{"formula": "gaseous Os2(C5HF6N2)2(CO)6 in the saturated vapor over solid Os2(C5HF6N2)2(CO)6 (C5HF6N2 has SMILES FC(F)(F)c1cc(C(F)(F)F)[n-]n1)", "case": "molecular crystal, space group P-421m, 2 formula units per primitive cell", "xc": "r2SCAN-D4//rev-vdW-DF2", "remark": "the same calculation in rev-vdW-DF2 missed its lab check on differences between like compounds; melting and decomposition are ignored; this method overstates metal-organics' vapor pressures, on average over tenfold", "mole fraction (at the temperature where the vapor pressure is 1 Torr)": 1}
{"formula": "gaseous Ga2(C2H7N2)2H4 in the saturated vapor over solid Ga2(C2H7N2)2H4 (C2H7N2 has SMILES CN(C)[NH-])", "case": "molecular crystal, space group Cc, 2 formula units per primitive cell", "xc": "r2SCAN-D4//rev-vdW-DF2", "remark": "the same calculation in rev-vdW-DF2 missed its lab check on differences between like compounds; melting and decomposition are ignored; this method overstates metal-organics' vapor pressures, on average over tenfold", "mole fraction (at the temperature where the vapor pressure is 1 Torr)": 1}
{"formula": "gaseous ZnCl2 in the saturated vapor over solid ZnCl2", "case": "framework structure, space group I-42d, 2 formula units per primitive cell", "xc": "PBE0-D4//rev-vdW-DF2", "remark": "the same calculation in rev-vdW-DF2 missed its lab check on differences between like compounds; melting and decomposition are ignored", "mole fraction (at the temperature where the vapor pressure is 1 Torr)": 0.99}
{"formula": "gaseous Sn2F4 in the saturated vapor over solid Sn2F4", "case": "molecules joined by long bonds, space group C2/c, 4 formula units per primitive cell", "xc": "r2SCAN-D4//rev-vdW-DF2", "remark": "the same calculation in rev-vdW-DF2 missed its lab check on differences between like compounds; melting and decomposition are ignored", "mole fraction (at the temperature where the vapor pressure is 1 Torr)": 0.75}
{"formula": "gaseous CoC4O4 in the saturated vapor over solid Co2(CO)8", "case": "molecular crystal, space group P21/m, 4 formula units per primitive cell", "xc": "PBE0-D4//rev-vdW-DF2", "remark": "the same calculation in rev-vdW-DF2 missed its lab check on differences between like compounds; melting and decomposition are ignored; this method overstates metal-organics' vapor pressures, on average over tenfold", "mole fraction (at the temperature where the vapor pressure is 1 Torr)": 0.00027}
{"formula": "gaseous Ti2(C6H15NSi)2(NMe2)4 in the saturated vapor over solid Ti2(C6H15NSi)2(NMe2)4 (C6H15NSi has SMILES CC(C)(C)[Si](C)(C)[N-2])", "case": "molecular crystal, space group P21/c, 2 formula units per primitive cell", "xc": "r2SCAN+rVV10//rev-vdW-DF2", "remark": "the same calculation in rev-vdW-DF2 missed its lab check on differences between like compounds; melting and decomposition are ignored", "mole fraction (at the temperature where the vapor pressure is 1 Torr)": 1}
{"formula": "gaseous RhF5 in the saturated vapor over solid Rh4F20", "case": "molecular crystal, space group P21/c, 2 formula units per primitive cell", "xc": "rev-vdW-DF2", "remark": "this method missed its lab check on differences between like compounds; melting and decomposition are ignored; the crystal's vibrations may need more k-points; a free molecule has an imaginary mode; a free molecule's electronic state is unsure; this functional's sublimation energies depend on the pseudopotentials", "mole fraction (at the temperature where the vapor pressure is 1 Torr)": 8.8e-08}